crystal & system & theory & remark & stable charge across the gap of amorphous InGaZnO4 [e] \\
\hline
an O vacancy with added F near the interface of amorphous SiO2 on amorphous InGaZnO4 & 0.8 Å into the amorphous InGaZnO4 from interface 1 & r2SCAN & one site in one model; shallow levels aren't counted & 1 \\